First-principles data

According to HSE06-D3(BJ)//r2SCAN+rVV10, the reaction O-[C4H12NSi]* + MoO2Cl2 → O-MoOCl2(O[C4H12NSi])* at a full inhibitor layer of bis(dimethylamino)dimethylsilane (bound by SiMe2(NMe2)2 + H* → SiC4H12N* + C2H7N; 1.7 per nm²) on amorphous HfO2 with 6.7 OH/nm² (1.19 nm² of surface per supercell) (remark: not checked against measurements; one patch of a glass that a learned potential made) has a reaction energy before product desorption, relative to the separated reactants of -1.20 eV.